{"formula": "Ag10Pd2Sr", "sg": "#69", "xc": "DFT-r2SCAN", "density of states at the Fermi level [per eV per atom]": 0.30}